DFT results

Formula & Space group & Method & Result \\
\hline
K3CeY2S6 & C2/m & r2SCAN+rVV10 & average Bader volume per K atom 20.8 Å³; average Bader volume per Ce atom 20.3 Å³; average Bader volume per Y atom 14.7 Å³; average Bader volume per S atom 33.9 Å³ \\
ordered Sr$_{0.5}$Ca$_{0.5}$Si$_{2}$ & #164 & r2SCAN & average Bader volume per Sr atom 19.7 Å³; average Bader volume per Ca atom 14.5 Å³; average Bader volume per Si atom 25.1 Å³ \\
Sr$_{5}$Bi$_{2}$O$_{2}$ & #123 & r2SCAN+rVV10 & average Bader volume per Sr atom 20.2 Å³; average Bader volume per Bi atom 58.3 Å³; average Bader volume per O atom 19.6 Å³ \\
Zn$_{4}$Ga & #12 & r2SCAN & average Bader volume per Zn atom 14.9 Å³; average Bader volume per Ga atom 17.1 Å³ \\
Lu$_{2}$CoGa$_{8}$ & #123 & r2SCAN & average Bader volume per Lu atom 14.3 Å³; average Bader volume per Co atom 13.8 Å³; average Bader volume per Ga atom 18.0 Å³ \\
KCeNiS3 & Cmcm & r2SCAN & average Bader volume per K atom 21.4 Å³; average Bader volume per Ce atom 18.5 Å³; average Bader volume per Ni atom 13.3 Å³; average Bader volume per S atom 30.6 Å³ \\
La$_{3}$NbO$_{7}$ & #63 & r2SCAN & average Bader volume per La atom 18.4 Å³; average Bader volume per Nb atom 8.9 Å³; average Bader volume per O atom 14.4 Å³ \\
CoHf$_{6}$Br$_{15}$ & #229 & r2SCAN+rVV10 & average Bader volume per Co atom 21.7 Å³; average Bader volume per Hf atom 13.5 Å³; average Bader volume per Br atom 32.7 Å³ \\
Hg3SeS & P21/m & r2SCAN+rVV10 & average Bader volume per Hg atom 27.2 Å³; average Bader volume per Se atom 31.0 Å³; average Bader volume per S atom 25.1 Å³ \\
Hf$_{4}$CTe$_{5}$ & #12 & r2SCAN & average Bader volume per Hf atom 14.4 Å³; average Bader volume per C atom 16.8 Å³; average Bader volume per Te atom 35.0 Å³ \\
CuGaCrO$_{4}$ & #20 & r2SCAN+U & average Bader volume per Cu atom 8.5 Å³; average Bader volume per Ga atom 8.8 Å³; average Bader volume per Cr atom 7.5 Å³; average Bader volume per O atom 11.7 Å³ \\
Sr$_{2}$GeO$_{4}$ & #139 & r2SCAN & average Bader volume per Sr atom 16.0 Å³; average Bader volume per Ge atom 6.1 Å³; average Bader volume per O atom 13.2 Å³ \\